gaseous MgCl(OMe), name: chloro(methoxo)magnesium by binary-encounter-Bethe (BEB) theory on G0W0 levels//ωB97X-D3(BJ) (remark: not checked against measurements) => electron energy at the peak of the ionisation cross section 70 eV
gaseous SbHBr, name: bromohydridoantimony by binary-encounter-Bethe (BEB) theory on G0W0 levels//ωB97X-D3(BJ) (remark: not checked against measurements) => electron energy at the peak of the ionisation cross section 54 eV
gaseous PCl5, name: phosphorus pentachloride by binary-encounter-Bethe (BEB) theory on G0W0 levels//ωB97X-D3(BJ) (remark: not checked against measurements) => electron energy at the peak of the ionisation cross section 68 eV
gaseous BMe2(SiMe3), name: dimethyl(trimethylsilyl)borane by binary-encounter-Bethe (BEB) theory on Hartree-Fock orbitals with an ωB97M-V threshold (remark: not checked against measurements) => electron energy at the peak of the ionisation cross section 70 eV
gaseous AlMe3(NHMe2), name: (dimethylamine)trimethylaluminium by binary-encounter-Bethe (BEB) theory on G0W0 levels//ωB97X-D3(BJ) (remark: not checked against measurements) => electron energy at the peak of the ionisation cross section 69 eV
gaseous GeCl3(NMe2), name: trichloro(dimethylamino)germane by binary-encounter-Bethe (BEB) theory on G0W0 levels//ωB97X-D3(BJ) (remark: not checked against measurements) => electron energy at the peak of the ionisation cross section 70 eV
gaseous SiH2F, name: fluorosilyl radical by binary-encounter-Bethe (BEB) theory on G0W0 levels//ωB97X-D3(BJ) (remark: not checked against measurements) => electron energy at the peak of the ionisation cross section 78 eV
gaseous AlMe2(NH2), name: amidodimethylaluminium by binary-encounter-Bethe (BEB) theory on G0W0 levels//ωB97X-D3(BJ) (remark: not checked against measurements) => electron energy at the peak of the ionisation cross section 68 eV
gaseous In(OAc)2, name: bis(acetato)indium by binary-encounter-Bethe (BEB) theory on G0W0 levels//ωB97X-D3(BJ) (remark: not checked against measurements) => electron energy at the peak of the ionisation cross section 88 eV
gaseous PbMe2, name: dimethyllead by binary-encounter-Bethe (BEB) theory on G0W0 levels//ωB97X-D3(BJ) (remark: not checked against measurements; too low, as an outer core shell is left out) => electron energy at the peak of the ionisation cross section 60 eV
gaseous AlH2(OtBu), name: (tert-butoxo)dihydridoaluminium by binary-encounter-Bethe (BEB) theory on G0W0 levels//ωB97X-D3(BJ) (remark: not checked against measurements) => electron energy at the peak of the ionisation cross section 73 eV
gaseous AsO2H, name: hydridodioxoarsenic by binary-encounter-Bethe (BEB) theory on G0W0 levels//ωB97X-D3(BJ) (remark: not checked against measurements) => electron energy at the peak of the ionisation cross section 85 eV
gaseous Si(GeH3)(OMe)3, name: (germyl)trimethoxysilane by binary-encounter-Bethe (BEB) theory on G0W0 levels//ωB97X-D3(BJ) (remark: not checked against measurements) => electron energy at the peak of the ionisation cross section 76 eV
gaseous SiMe2(OH), name: hydroxodimethylsilicon by binary-encounter-Bethe (BEB) theory on G0W0 levels//ωB97X-D3(BJ) (remark: not checked against measurements) => electron energy at the peak of the ionisation cross section 72 eV
gaseous MgPhCl, name: chloro(phenyl)magnesium by binary-encounter-Bethe (BEB) theory on Hartree-Fock orbitals with an ωB97M-V threshold (remark: not checked against measurements) => electron energy at the peak of the ionisation cross section 69 eV
gaseous SiH2(SH), name: dihydrido(sulfanyl)silicon by binary-encounter-Bethe (BEB) theory on G0W0 levels//ωB97X-D3(BJ) (remark: not checked against measurements) => electron energy at the peak of the ionisation cross section 58 eV
gaseous SiH3(NEtMe), name: (ethylmethylamino)silane by binary-encounter-Bethe (BEB) theory on G0W0 levels//ωB97X-D3(BJ) (remark: not checked against measurements) => electron energy at the peak of the ionisation cross section 70 eV
gaseous SiF(OH)2, name: fluorodihydroxosilicon by binary-encounter-Bethe (BEB) theory on G0W0 levels//ωB97X-D3(BJ) (remark: not checked against measurements) => electron energy at the peak of the ionisation cross section 92 eV
gaseous SiH(OEt)2, name: diethoxohydridosilicon by binary-encounter-Bethe (BEB) theory on G0W0 levels//ωB97X-D3(BJ) (remark: not checked against measurements) => electron energy at the peak of the ionisation cross section 76 eV